Simulation summary

When Mg on Hf's site next to S on O's site in monoclinic HfO2 in P21/c is calculated with PBE0, the binding energy E_b (positive = bound) for (Mg_{Hf}–S_{O})²⁺ from Mg_{Hf}²⁻ + S_{O}⁴⁺ is 4.24 eV, the binding energy E_b (positive = bound) for (Mg_{Hf}–S_{O})⁰ from Mg_{Hf}²⁻ + S_{O}²⁺ is 2.09 eV and the binding energy E_b (positive = bound) for (Mg_{Hf}–S_{O})²⁻ from Mg_{Hf}²⁻ + S_{O}⁰ is 0.95 eV.
When Si-site B paired with an interstitial Na atom (B_{Si}–Na_{i}) in α-quartz SiO2 is calculated with HSE06 hybrid DFT, the binding energy E_b (positive = bound) for (B_{Si}–Na_{i})⁺ from B_{Si}⁰ + Na_{i}⁺ is 0.53 eV and the binding energy E_b (positive = bound) for (B_{Si}–Na_{i})⁰ from B_{Si}⁻ + Na_{i}⁺ is 1.38 eV.